DFT results

formula, space group, functional, remark, result
BaBiO3, #12, HSE, -, theoretical SOC-corrected band gap 0.00 eV
GaHf5S8, C2/m, r²SCAN, -, reflectance dip wavelength 490 nm; R at the reflectance dip 20 %
MgZrRh4Zn2, P4/mmm, r²SCAN, "metallic, and in good metals electrons carry most of the heat", Wiedemann–Franz electronic thermal conductivity at 300 K 80 W/(m·K); bulk/shear modulus ratio 2.30; longitudinal wave velocity 5.41 km/s; transverse elastic wave velocity vt 2.84 km/s; vm 3.17 km/s; characteristic Debye temperature Θ 386 K; κ_min 1.0 W/(m·K)
V2Zn, #11, r²SCAN, -, minimum Zn–Zn interatomic distance 2.49 angstrom; minimum V–V interatomic distance 2.50 angstrom